First-principles data

[DFT-r2SCAN] PtAl2 (space group Fm-3m), cubic fluorite phase, [111] tensile loading, zero lateral and shear stresses (remark: past the first instability in r2SCAN): shortest interatomic distance d(Pt–Al) at the highest stress for pairs that were neighbours before straining = 2.53 angstrom, largest separation of initially neighbouring platinum and aluminum atoms at the highest stress reached = 3.26 angstrom, min. Al-Al distance at max. stress (neighbors defined at zero strain) = 2.98 angstrom, max. Al-Al interatomic distance at max. stress (zero-strain neighbor list) = 3.33 angstrom